According to PBE-D3(BJ), SiO2 with the FER framework at 270 K and a pressure of 1 bar has an energy relative to quartz of 10.3 kJ/mol per T.